At the r²SCAN level, La2Ni4IrGe3 (P-4m2, tetragonal) shows a nearest neighbours (Ni–Ge) of 2.40 Å, a nearest neighbours (Ni–Ir) of 2.45 Å and a nearest neighbours (La–Ni) of 3.16 Å. At the r²SCAN level, K3NbO(HF2)F5 (C2/c, monoclinic) shows a nearest neighbours (H–F) of 1.13 Å, a nearest neighbours (Nb–O) of 1.75 Å, a nearest neighbours (Nb–F) of 1.96 Å and a nearest neighbours (K–F) of 2.59 Å.